compound; symmetry; system; functional; maximum local spin moment [Bohr magnetons]
titanium chromium aluminum nitride (Ti4CrAlN2); #187; neutral Cr on the Al site, 32-atom supercell; HSE06 hybrid DFT; 3.549